DFT results

- gas-phase ion-pair formation e⁻ + Co(NMe2)2 → Co(NMe2)⁻ + NMe2⁺ (rearranged) + e⁻: B2GP-PLYP-D3(BJ)//ωB97X-D3(BJ) (remark: not checked against measurements) thermodynamic energy threshold E_thr at 0 K 7.84 eV